Crystal; System; Theory; Remark; Result
tetragonal (P42/nmc) ZrO2 with Al on 6.25% of the cation sites, compensating vacancies on 1.56% of the O sites and uncompensated vacancies on 1.56% of the O sites; stress-free, one quasi-random Zr30Al2O62 cell; HSE; the same calculation in r2SCAN+rVV10 missed its lab check; "average low-frequency dielectric constant at constant strain 43.1; lowest principal static dielectric constant at constant strain 19.5; middle eigenvalue of the static dielectric tensor at fixed strain 45.7; largest eigenvalue of the static dielectric tensor at fixed strain 64.2"
gas-phase reaction PH2Me → PH2 + Me; -; ωB97M(2)//PBE0-D3(BJ); -; bond dissociation enthalpy at 298 K 305.2 kJ mol⁻¹
gaseous WCl4; -; r²SCAN-D4//ωB97X-D3(BJ); "the singlet is spin-contaminated, so the true gap may be twice this; strong spin-orbit coupling is left out"; relative energy of the singlet (triplet taken as zero) 39.4 kJ mol⁻¹
low-density amorphous structure of InGaZnO4 at 5.53 grams per cubic centimetre; O atom (bonded to 2 In and 2 Zn at 2.01 to 2.16 Å), defect-free, melt-quenched sample 1; r²SCAN with semicore states; "such values missed their lab check; a learned potential made the glass"; C_Q(¹⁷O) -3.69 MHz